HSE06 hybrid DFT predicts that LiSrZn (#129) (remark: doubtful: it relaxed to a cell whose proportions differ from the given one's by over 8%) has a ΔHf of -0.1 eV atom⁻¹.
r2SCAN-L predicts that Ag₂CdZr (#119) has a computed band-gap energy of 0.0 eV.